r2SCAN gives rhombohedral Al1 In1 O2 (R3̄m, No. 166) a volume of 12 Å³/atom. isotropic Eliashberg theory in r2SCAN gives LiOsGe4 (I4/mcm) a superconducting temperature by isotropic Eliashberg theory in r2SCAN of 4.4 K. r2SCAN predicts that cubic Nb1 Pd12 Sc3 (Im3̄m, No. 229) (spin-orbit: if heavy) has a phonon-limited resistivity at 300 K along the best direction in r2SCAN, with any correction for spin-orbit coupling of 11.39 μΩ cm, a ratio of the highest to the lowest resistivity by direction in r2SCAN, with any correction for spin-orbit coupling of 1.00, a phonon-limited resistivity at 77 K by Ziman's formula in r2SCAN, with any correction for spin-orbit coupling of 1.61 μΩ cm, a rise of the phonon-limited resistivity with temperature at 300 K of 0.367 % per K, a Drude lifetime of the electrons at 300 K in r2SCAN, with any correction for spin-orbit coupling of 47.2 fs and a plasma energy in r2SCAN, with any correction for spin-orbit coupling of 3.02 eV. HSE06+D3 predicts that tetragonal Cl1 O2 Pb1 Sb1 (I4mm, No. 107) has a net moment of 0.0 μB/atom.